According to PBE, a (110)-oriented 3C-SiC surface (4.7 Å slab, dangling bonds saturated with H) has a surface energy relative to the bulk and H2 molecules of -0.083 J/m². At the AM05 level, a (111)-oriented Si surface (15.8 Å slab, dangling bonds saturated with H) (remark: doubtful: it includes the strain energy of another functional's geometry) shows a surface energy relative to the bulk and H2 molecules of 0.135 J/m². According to PBE, the (111) surface of diamond-cubic Ge [Fd-3m] (13.3 Å film, hydrogen-capped) has a surface energy relative to the bulk and H2 molecules of 0.296 J/m². At the SevenNet-0 (machine-learned potential) level, a (110)-oriented zinc-blende SiGe surface (7.9 Å slab, dangling bonds saturated with H) shows a surface energy relative to the bulk and H2 molecules of 0.138 J/m².